According to RPBE on r²SCAN geometries, Co impurity in orthorhombic nickel monosilicide (Pnma) (rich conditions defined by equilibrium with the elemental solids or by vacancy formation energies falling to zero, other intermetallic or compound phases disregarded) (remark: the same calculation in r2SCAN missed its lab check; this route is in doubt) has an equilibrium activation energy of diffusion by Si vacancies, from its most stable site (Ni-rich) of 2.38 eV and an equilibrium activation energy of diffusion by Si vacancies, from its most stable site (Si-rich) of 5.16 eV.